orthorhombic Ra2Ba3Br10 (radium barium bromide) [Amm2, orthorhombic] by r2SCAN+rVV10 => density 5.34 g/cm³, energy above competing phases 16 meV/atom, cohesive energy 4.18 eV/atom
orthorhombic Ba3SrCuO5 (barium strontium copper oxide) [Cmcm, orthorhombic] by r2SCAN meta-GGA => energy above competing phases 36 meV/atom
monoclinic FNaO4SZn [C2/c, monoclinic] by HSE06 hybrid DFT => calculated band gap 6.54 eV
hexagonal LiYBr2 (lithium yttrium bromide) [P6_3/mmc, hexagonal] by r2SCAN meta-GGA => calculated least direct gap 0.81 eV
RbAlO2 [Pna21] by DFT (PBE) => magnetic moment 0.00 μB/atom
Gd4O4Se3 [Amm2] by DFT (PBE) => density 7.42 g/cm³, energy above competing phases -9 meV/atom, cohesive energy 5.98 eV/atom [measured: Gd4O4Se3 (phase not stated): density 7.35 g/cm³ (directly measured density)]
rhombohedral Cu3CrF12 (copper chromium fluoride) [R-3c, rhombohedral] by r2SCAN+U => magnetic moment 0.44 μB/atom
monoclinic potassium hexachloromolybdate(III) [P2_1/c, monoclinic] by DFT (PBE) => magnetic moment 0.00 μB/atom
tetragonal ThPt2Ge2 (thorium platinum germanide) [P4/nmm, tetragonal], without spin polarization by r2SCAN meta-GGA => shear modulus 45 GPa, Young's modulus 122 GPa
orthorhombic Ba4AuPbBi intermetallic [I2_12_12_1, orthorhombic] by DFT (PBE) => formation energy -0.71 eV/atom
orthorhombic BrMg8RbSe8 [Amm2, orthorhombic] by r2SCANh => calculated least direct gap 3.89 eV, density 3.32 g/cm³, energy above competing phases 31 meV/atom
rutile germanium dioxide [P4_2/mnm, tetragonal] by r2SCAN+rVV10 => magnetic moment 0.00 μB/atom